{"compound": "a single Mg adatom at a B step (with a triangular microfacet) of Zn(0001)", "method": "PBEsol", "remark": "the same calculation in r2SCAN+rVV10 missed its lab check on barriers", "hopping barrier along the step's foot [eV]": 0.166, "barrier for descending the step by a hop, from its upper edge [eV]": 0.068, "barrier for descending the step by exchange, from its upper edge [eV]": 0.009}
{"compound": "one Nb adatom at the triangular-microfaceted B step of the Ir(111) surface", "method": "r2SCAN+rVV10", "remark": "this method missed its lab check on barriers", "hopping barrier along the step's foot [eV]": 0.783, "Ehrlich-Schwoebel barrier by a hop (descent saddle less terrace saddle) [eV]": 0.525, "Ehrlich-Schwoebel barrier by exchange (descent saddle less terrace saddle) [eV]": 0.114}
{"compound": "a single Ag adatom at an A step (with a square microfacet) of Ru(0001)", "method": "r2SCAN+rVV10", "remark": "this method missed its lab check on barriers; the program warned about an electronic state; the slab's magnetism may be an artefact", "hopping barrier along the step's foot [eV]": 0.295}